{"formula": "bilayer of α-In2Se3-type In2S3 (fourfold side down) on α-In2Se3-type In2S3 (fourfold side up) sliding from AcBbA BcCaB to AcBbA CaAbC stacking", "case": "sites lettered from the bottom, anions in capitals", "xc": "HSE06-D3(BJ) on r2SCAN+rVV10 geometries", "remark": "not checked against measurements; a layer's own planes slip at some shifts, so it may keep its form only by symmetry", "change in the electrostatic potential discontinuity, top-side minus bottom-side vacuum [mV]": -44.6, "switchable 2D sheet polarization (half the size of the change in dipole per area normal to the plane) [pC/m]": 0.198}
{"formula": "an antiparallel bilayer of ZrS2 on GaSe sliding from AbbA BaC to AbbA CbA stacking", "case": "sites lettered from the bottom, anions in capitals, strained to a common lattice", "xc": "HSE06-D3(BJ) on r2SCAN+rVV10 geometries", "remark": "not checked against measurements", "change in the electrostatic potential discontinuity, top-side minus bottom-side vacuum [mV]": 2.0, "switchable 2D sheet polarization (half the size of the change in dipole per area normal to the plane) [pC/m]": 0.009}
{"formula": "a parallel bilayer of MoSi2N4 sliding from AbBcBbA BcCaCcB to AbBcBbA CaAbAaC stacking", "case": "sites lettered from the bottom, anions in capitals", "xc": "HSE06-D3(BJ) on r2SCAN+rVV10 geometries", "remark": "not checked against measurements", "change in the electrostatic potential discontinuity, top-side minus bottom-side vacuum [mV]": -251.1, "switchable 2D sheet polarization (half the size of the change in dipole per area normal to the plane) [pC/m]": 1.112}
{"formula": "antiparallel bilayer of SnS2 on GaS sliding from AbbA BaC to AbbA CbA stacking", "case": "sites lettered from the bottom, anions in capitals, strained to a common lattice", "xc": "HSE06-D3(BJ) on r2SCAN+rVV10 geometries", "remark": "not checked against measurements", "change in the electrostatic potential discontinuity, top-side minus bottom-side vacuum [mV]": 8.7, "switchable 2D sheet polarization (half the size of the change in dipole per area normal to the plane) [pC/m]": 0.038}
{"formula": "an antiparallel bilayer of HfS2 sliding from AbC AcB to AbC BaC stacking", "case": "at +4% biaxial strain, sites lettered from the bottom, anions in capitals", "xc": "HSE06-D3(BJ) on r2SCAN+rVV10 geometries", "remark": "not checked against measurements", "change in the electrostatic potential discontinuity, top-side minus bottom-side vacuum [mV]": 19.9, "switchable 2D sheet polarization (half the size of the change in dipole per area normal to the plane) [pC/m]": 0.088}
{"formula": "antiparallel bilayer of ZrS2 on H-MoTe2 sliding from AbA BaC to AbA CbA stacking", "case": "sites lettered from the bottom, anions in capitals, strained to a common lattice", "xc": "rev-vdW-DF2", "remark": "not checked against measurements; rough, as the gap is nearly or fully closed", "change in the electrostatic potential discontinuity, top-side minus bottom-side vacuum [mV]": -37.2, "switchable 2D sheet polarization (half the size of the change in dipole per area normal to the plane) [pC/m]": 0.165}
{"formula": "parallel PtSe2-on-HfS2 heterobilayer sliding from the AbC AbC to the AbC BcA configuration", "case": "sites lettered from the bottom, anions in capitals, strained to a common lattice", "xc": "HSE06-D3(BJ) on r2SCAN+rVV10 geometries", "remark": "not checked against measurements", "change in the electrostatic potential discontinuity, top-side minus bottom-side vacuum [mV]": 68.4, "switchable 2D sheet polarization (half the size of the change in dipole per area normal to the plane) [pC/m]": 0.303}
{"formula": "a parallel bilayer of InSe sliding from AbbA BccB to AbbA CaaC stacking", "case": "at +2% biaxial strain, sites lettered from the bottom, anions in capitals", "xc": "HSE06-D3(BJ) on r2SCAN+rVV10 geometries", "remark": "not checked against measurements", "change in the electrostatic potential discontinuity, top-side minus bottom-side vacuum [mV]": -23.7, "switchable 2D sheet polarization (half the size of the change in dipole per area normal to the plane) [pC/m]": 0.105}
{"formula": "bilayer MoS2 (0° twist, sliding from AbA BcB to AbA CaC)", "case": "at -2% biaxial strain, sites lettered from the bottom, anions in capitals", "xc": "HSE06-D3(BJ) on r2SCAN+rVV10 geometries", "remark": "not checked against measurements", "change in the electrostatic potential discontinuity, top-side minus bottom-side vacuum [mV]": 88.3, "switchable 2D sheet polarization (half the size of the change in dipole per area normal to the plane) [pC/m]": 0.391}
{"formula": "anti-aligned PtSe2-on-SnS2 bilayer under in-plane interlayer translation from the AbC AcB to the AbC BaC registry", "case": "sites lettered from the bottom, anions in capitals, strained to a common lattice", "xc": "LDA", "remark": "not checked against measurements; rough, as the gap is nearly or fully closed", "change in the electrostatic potential discontinuity, top-side minus bottom-side vacuum [mV]": -300.1, "switchable 2D sheet polarization (half the size of the change in dipole per area normal to the plane) [pC/m]": 1.328, "sliding barrier (out of AbC AcB stacking) [meV per unit cell]": 29.96, "sliding barrier per area (out of AbC AcB stacking) [meV/Å²]": 2.598, "sliding barrier (out of AbC BaC stacking) [meV per unit cell]": 14.70, "peak interlayer shear stress (out of AbC AcB stacking) [MPa]": 518}
{"formula": "parallel bilayer heterojunction with GaSe beneath ZrSe2 sliding into the AbbA CaB state from the AbbA BcA state", "case": "sites lettered from the bottom, anions in capitals, strained to a common lattice", "xc": "HSE06-D3(BJ) on r2SCAN+rVV10 geometries", "remark": "not checked against measurements", "change in the electrostatic potential discontinuity, top-side minus bottom-side vacuum [mV]": 79.6, "switchable 2D sheet polarization (half the size of the change in dipole per area normal to the plane) [pC/m]": 0.352}
{"formula": "180°-twisted (antiparallel) PtS2 bilayer whose stacking slides from AbC AcB to AbC BaC", "case": "under a vertical pressure of 2 GPa, sites lettered from the bottom, anions in capitals", "xc": "HSE06-D3(BJ) on r2SCAN+rVV10 geometries", "remark": "not checked against measurements", "change in the electrostatic potential discontinuity, top-side minus bottom-side vacuum [mV]": -268.8, "switchable 2D sheet polarization (half the size of the change in dipole per area normal to the plane) [pC/m]": 1.190}